Simulation summary

| compound | symmetry | method | remark | result |
|---|---|---|---|---|
| Ca2ReNi2 | C2/m | PET-OMat-S (machine-learned potential) | - | VRH shear modulus G 40.15 GPa; Young's modulus (Voigt–Reuss–Hill average) 102.1 GPa; largest normal-mode wavenumber at the simulation cell's Brillouin-zone center 244.2 cm^-1; Hill-averaged Poisson ratio 0.271; longitudinal acoustic velocity (polycrystalline average) 4.395 km s⁻¹; vt (polycrystal) 2.463 km s⁻¹ |
| C2GeSi9 | P3m1 | GFN1-xTB (tight binding) | - | VRH shear modulus G 21.43 GPa; Young's modulus (Voigt–Reuss–Hill average) 59.69 GPa; elastic constant C11 118.5 GPa; elastic constant C12 90.74 GPa; elastic constant C13 52.48 GPa; elastic constant C33 214.4 GPa |
| Mg3NbSbO8 | R3m | SevenNet-l3i5 (machine-learned potential) | - | VRH shear modulus G 48.22 GPa; Young's modulus (Voigt–Reuss–Hill average) 125.4 GPa; largest normal-mode wavenumber at the simulation cell's Brillouin-zone center 852.2 cm^-1; Mg3Sb2O8–Mg3Nb2O8 mixing energy (R-3m endmembers as reference) 14.78 meV per atom; Hill-averaged Poisson ratio 0.300; longitudinal acoustic velocity (polycrystalline average) 6.282 km s⁻¹ |
| Sb4S2Te3Se | Pm | PET-MAD-S 1.6+D3(BJ) (machine-learned potential) | - | VRH shear modulus G 17.03 GPa; Young's modulus (Voigt–Reuss–Hill average) 42.00 GPa; largest normal-mode wavenumber at the simulation cell's Brillouin-zone center 218.4 cm^-1; Sb2STe2–Sb2SSe2 mixing energy (R-3m endmembers as reference) 1.865 meV per atom; Hill-averaged Poisson ratio 0.233 |
| Hf2TiN | Immm | PET-OMat-S (machine-learned potential) | - | VRH shear modulus G 69.72 GPa; Young's modulus (Voigt–Reuss–Hill average) 179.6 GPa; Hill-averaged Poisson ratio 0.288; longitudinal acoustic velocity (polycrystalline average) 4.693 km s⁻¹; vt (polycrystal) 2.560 km s⁻¹; ΘD (elastic) 335.0 K |
| Zn2CdTeO6 | R3 | SevenNet-l3i5+D3(BJ) (machine-learned potential) | - | VRH shear modulus G 41.03 GPa; Young's modulus (Voigt–Reuss–Hill average) 112.3 GPa; elastic constant C11 230.0 GPa; elastic constant C12 138.1 GPa; elastic constant C13 93.65 GPa; elastic constant C33 188.5 GPa |
| K2Au2SeS3 | Amm2 | SevenNet-0 (machine-learned potential) | - | VRH shear modulus G 6.73 GPa; Young's modulus (Voigt–Reuss–Hill average) 17.75 GPa; largest normal-mode wavenumber at the simulation cell's Brillouin-zone center 296.9 cm^-1; KAuSe2–KAuS2 mixing energy (P4/mbm endmembers as reference) -0.941 meV per atom; Hill-averaged Poisson ratio 0.318; longitudinal acoustic velocity (polycrystalline average) 2.239 km s⁻¹ |
| Ba3La4O9 | R3 | MACE-MPA-0 (machine-learned potential) | - | VRH shear modulus G 29.90 GPa; Young's modulus (Voigt–Reuss–Hill average) 80.26 GPa; elastic constant C11 137.8 GPa; elastic constant C12 74.71 GPa; elastic constant C13 47.42 GPa; elastic constant C33 148.7 GPa |
| Ba3SrN4Cl2 | P1 | PET-OMat-S (machine-learned potential) | - | VRH shear modulus G 19.01 GPa; Young's modulus (Voigt–Reuss–Hill average) 48.22 GPa; Hill-averaged Poisson ratio 0.268; longitudinal acoustic velocity (polycrystalline average) 3.685 km s⁻¹; vt (polycrystal) 2.074 km s⁻¹; ΘD (elastic) 239.7 K |
| MgHfRuPt | F-43m | PET-MAD-S 1.6 (machine-learned potential) | - | VRH shear modulus G 62.31 GPa; Young's modulus (Voigt–Reuss–Hill average) 165.1 GPa; elastic constant C11 211.8 GPa; elastic constant C12 130.0 GPa; elastic constant C44 82.59 GPa; Hill-averaged Poisson ratio 0.325 |
| Mn4Zn3GaPb4 | Amm2 | PET-OMat-S (machine-learned potential) | not the ground state | VRH shear modulus G 26.55 GPa; Young's modulus (Voigt–Reuss–Hill average) 65.83 GPa; Hill-averaged Poisson ratio 0.240; longitudinal acoustic velocity (polycrystalline average) 2.886 km s⁻¹; vt (polycrystal) 1.689 km s⁻¹; ΘD (elastic) 207.0 K |
| HfZrZn2 | P4/mmm | PET-OMAD-S (machine-learned potential) | - | VRH shear modulus G 38.17 GPa; Young's modulus (Voigt–Reuss–Hill average) 103.1 GPa; Hill-averaged Poisson ratio 0.350; longitudinal acoustic velocity (polycrystalline average) 4.189 km s⁻¹; vt (polycrystal) 2.010 km s⁻¹; ΘD (elastic) 258.7 K |
| Cd2Hg3STe4 | Cm | PET-MAD-S 1.6+D3(BJ) (machine-learned potential) | - | VRH shear modulus G 11.99 GPa; Young's modulus (Voigt–Reuss–Hill average) 32.90 GPa; Hill-averaged Poisson ratio 0.371; longitudinal acoustic velocity (polycrystalline average) 2.903 km s⁻¹; vt (polycrystal) 1.312 km s⁻¹; ΘD (elastic) 137.9 K |
| RbMgSbI6 | P312 | GGA-PBEsol | - | VRH shear modulus G 4.00 GPa; Young's modulus (Voigt–Reuss–Hill average) 10.58 GPa; elastic constant C11 21.95 GPa; elastic constant C12 10.71 GPa; elastic constant C13 8.04 GPa |
| Sr3Ca3CoCu2Al3 | Cm | SevenNet-0 (machine-learned potential) | - | VRH shear modulus G 8.01 GPa; Young's modulus (Voigt–Reuss–Hill average) 21.32 GPa; largest normal-mode wavenumber at the simulation cell's Brillouin-zone center 275.3 cm^-1; SrCaCuAl–SrCaCoAl mixing energy (R3m endmembers as reference) 0.412 meV per atom; Hill-averaged Poisson ratio 0.330; longitudinal acoustic velocity (polycrystalline average) 3.286 km s⁻¹ |
| W2NbAl | P42/mmc | GGA-PBEsol | - | VRH shear modulus G 129.2 GPa; Young's modulus (Voigt–Reuss–Hill average) 328.0 GPa; elastic constant C11 480.7 GPa; elastic constant C12 115.0 GPa; elastic constant C13 125.7 GPa; elastic constant C33 440.0 GPa |
| IrPt | R-3m | PET-OMAD-S (machine-learned potential) | - | VRH shear modulus G 147.8 GPa; Young's modulus (Voigt–Reuss–Hill average) 379.6 GPa; elastic constant C11 501.9 GPa; elastic constant C12 209.2 GPa; elastic constant C13 168.1 GPa; elastic constant C33 546.9 GPa |
| FePd3Al4 | P4/mmm | SevenNet-0 (machine-learned potential) | - | VRH shear modulus G 35.39 GPa; Young's modulus (Voigt–Reuss–Hill average) 98.31 GPa; elastic constant C11 174.2 GPa; elastic constant C12 129.4 GPa; elastic constant C13 136.3 GPa; elastic constant C33 176.4 GPa |
| Hg3As2I2 | P-1 | rVV10 | doubtful: it relaxed to a cell whose proportions differ from the given one's by over 8% | VRH shear modulus G 7.39 GPa; Young's modulus (Voigt–Reuss–Hill average) 20.15 GPa; Hill-averaged Poisson ratio 0.363; longitudinal acoustic velocity (polycrystalline average) 2.169 km s⁻¹; vt (polycrystal) 1.007 km s⁻¹; ΘD (elastic) 105.6 K |
| SrAuCuSi2 | I-4m2 | PET-OMAD-S (machine-learned potential) | - | VRH shear modulus G 51.84 GPa; Young's modulus (Voigt–Reuss–Hill average) 130.7 GPa; elastic constant C11 159.5 GPa; elastic constant C12 36.24 GPa; elastic constant C13 65.99 GPa; elastic constant C33 168.4 GPa |
| ScKTe2 | P-3m1 | PET-OMat-S (machine-learned potential) | - | VRH shear modulus G 18.49 GPa; Young's modulus (Voigt–Reuss–Hill average) 45.89 GPa; elastic constant C11 55.18 GPa; elastic constant C12 16.02 GPa; elastic constant C13 16.58 GPa; elastic constant C33 56.91 GPa |
| Y2ZnAl | Imm2 | PET-OMAD-S (machine-learned potential) | - | VRH shear modulus G 28.71 GPa; Young's modulus (Voigt–Reuss–Hill average) 73.92 GPa; structural energy difference relative to the Fm-3m form 69.18 meV per atom; Hill-averaged Poisson ratio 0.287; longitudinal acoustic velocity (polycrystalline average) 4.368 km s⁻¹; vt (polycrystal) 2.387 km s⁻¹ |
| Ni6Au3ZnCu2 | C2/m | PET-OMat-S (machine-learned potential) | - | VRH shear modulus G 55.19 GPa; Young's modulus (Voigt–Reuss–Hill average) 149.2 GPa; largest normal-mode wavenumber at the simulation cell's Brillouin-zone center 238.4 cm^-1; Ni2AuZn–Ni2AuCu mixing energy (P4/mmm endmembers as reference) 4.213 meV per atom; Hill-averaged Poisson ratio 0.351; longitudinal acoustic velocity (polycrystalline average) 4.453 km s⁻¹ |
| K3AgCl4 | Cmmm | MACE-MPA-0 (machine-learned potential) | doubtful: it relaxed to a cell whose proportions differ from the given one's by over 8% | VRH shear modulus G 7.78 GPa; Young's modulus (Voigt–Reuss–Hill average) 19.78 GPa; Hill-averaged Poisson ratio 0.271; longitudinal acoustic velocity (polycrystalline average) 3.189 km s⁻¹; vt (polycrystal) 1.788 km s⁻¹; ΘD (elastic) 188.0 K |